DFT results

| Formula | Symmetry | Theory | Result |
|---|---|---|---|
| rhodium monoboride | Pnma, no. 62 | r2SCAN | N(EF) 0.098 per eV per atom |
| Hf3Al3C | Fd-3m, no. 227 | r2SCAN | E_f -0.6 eV per atom |
| Mg2PtAl3 | P63/mmc | r2SCAN | elastic constant C11 168 GPa; elastic constant C12 65.3 GPa; elastic constant C13 56.3 GPa; elastic constant C33 234 GPa; elastic constant C44 59.9 GPa |
| TiRhPdCu | Pmmm | r2SCAN | ⟨V_Bader⟩(Ti) 9.2 Å³; ⟨V_Bader⟩(Rh) 17.1 Å³; ⟨V_Bader⟩(Pd) 16.7 Å³; ⟨V_Bader⟩(Cu) 11.8 Å³ |
| Cs2Mo7O22 | C2/c | r2SCAN | elastic constant C44 24.2 GPa; elastic constant C55 17.9 GPa; elastic constant C66 19.4 GPa; elastic constant C15 9.8 GPa; elastic constant C25 0.1 GPa; elastic constant C35 18.7 GPa |
| C7H5ClO2Ru | P21/c | r2SCAN+rVV10 | mean net atomic charge of Ru from Bader analysis 0.93 e; mean net atomic charge of H from Bader analysis 0.14 e; mean net atomic charge of C from Bader analysis 0.20 e; mean net atomic charge of O from Bader analysis -1.20 e; mean net atomic charge of Cl from Bader analysis -0.60 e |
| Gd4GeO8 | Pnma, no. 62 | r2SCAN | maximum sphere-projected spin moment 6.86 Bohr magnetons; stabilization energy of the best altermagnetic state over the best competing magnetic state -0.6 meV per magnetic atom |
| Th2CuC2 | I4/mmm, no. 139 | r2SCAN | dNN(Cu–C) 1.95 Å; dNN(Th–C) 2.40 Å |
| Tl4SrMn3F12 | Im-3m, no. 229 | r2SCAN+U | E_hull 44 meV atom⁻¹; crystal density 6.50 g/cm³; SOC-corrected formation energy -2.678 eV per atom |
| cobalt(II) hexafluoroantimonate | P-1, no. 2 | r2SCAN+U+rVV10 | antiferromagnetic transition temperature 1.2 K; magnetic transition temperature (MFA) 2.7 K; Weiss constant θ -3.6 K; magnon energy bandwidth 0.54 meV; max. magnon speed 0.39 km/s; slowest spin-wave velocity vsw 0.03 km/s |
| Nb3InSn | P2_1/m, no. 11 | r2SCAN | Drude plasma frequency 3.73 eV; rms Fermi velocity ⟨v_F²⟩^(1/2) 4.70 ×10⁵ m/s; ρ0λ product 17.6 ×10⁻¹⁶ Ω m²; minimum plasma energy ħω_p 3.46 eV; largest intraband plasma frequency 4.13 eV; ρ0λ along the best axis 14.3 ×10⁻¹⁶ Ω m² |
| Ir3Ge7 | Im-3m | r2SCAN | elastic constant C11 292 GPa; elastic constant C12 98.8 GPa; elastic constant C44 104 GPa |
| Tl2Mn2VSe4 | C2/m, no. 12 | r2SCAN | average spin moment per Mn atom including induced moments 4.67 Bohr magnetons; average spin moment per V atom including induced moments 2.76 Bohr magnetons |
| AgPd2F11 | Ibam, no. 72 | r2SCAN with spin–orbit coupling | spin-splitting energy ΔE (VB) 0.00 meV; VB spin-splitting coefficient α 0.00 eV Å; magnitude of the conduction-band spin splitting 0.00 meV; spin-splitting coefficient α for conduction electrons 0.00 eV Å |
| Y2Pt4AlSi3 | P-4m2, no. 115 | r2SCAN | occupation n_3p per Si atom 2.9; centroid of the occupied Si 3p PDOS (EF = 0) -4.28 eV |
| Mg3RhAg | Cmcm, no. 63 | r2SCAN | volume 17 A^3/atom |
| Tl3MnBr6 | P-1, no. 2 | r2SCAN+U+rVV10 | E_hull 48 meV atom⁻¹; crystal density 6.07 g/cm³; SOC-corrected formation energy -0.896 eV per atom |
| Ca2Cu3Al5 | Ibam, no. 72 | r2SCAN | main component Vzz of the EFG tensor at Ca 1.20 ×10²¹ V/m²; Ca quadrupolar asymmetry parameter ηQ 0.07; modulus of the calcium nuclear quadrupole coupling e²Qq/h 1.18 MHz; max. NQR freq. (Ca) 0.253 MHz |
| Ba4AgZn3 | Pmm2 | r2SCAN | nearest-neighbour Zn–Zn distance 2.60 Å; dNN(Ag–Zn) 2.68 Å; dNN(Ba–Zn) 3.37 Å; dNN(Ba–Ag) 3.48 Å |
| MgAuIn | F-43m, no. 216 | r2SCAN | shear modulus μ 23.3 GPa; Young's modulus (Y) 63.3 GPa; Poisson ratio (ν) 0.36; crystal density 8.31 g/cm³; bulk modulus (K) 73.9 GPa; universal anisotropy index A^U 0.02 |
| CsBBr4 | Cmcm, no. 63 | r2SCAN+rVV10 | main component Vzz of the EFG tensor at Cs 2.47 ×10²¹ V/m²; Cs quadrupolar asymmetry parameter ηQ 0.61; modulus of the cesium nuclear quadrupole coupling e²Qq/h 0.205 MHz; max. NQR freq. (Cs) 0.042 MHz; main component Vzz of the EFG tensor at B -0.008 ×10²¹ V/m²; B quadrupolar asymmetry parameter ηQ 0.80 |
| Ca2AgSbSe4 | P2/m | r2SCAN+rVV10 | m*_DOS (electrons) 0.44 m0; effective density of states at the conduction band edge at room temperature 7.3e+18 cm^-3; spacing of the two lowest CBs 0.63 eV; hole effective mass mh* 0.62 m0; density of states effective mass of holes 1.3 m0; VB effective density of states at room temperature 3.7e+19 cm^-3 |
| LiCaSb | Pnma, no. 62 | r2SCAN shifted to the HSE06 gap | refractive index na at 589 nm 3.67; refractive index along the b axis at 589 nm 3.72; refractive index along the c axis at 589 nm 3.65 |
| ZrNbGe | Pnma, no. 62 | r2SCAN | ⟨V_Bader⟩(Zr) 15.6 Å³; ⟨V_Bader⟩(Nb) 18.2 Å³; ⟨V_Bader⟩(Ge) 21.9 Å³ |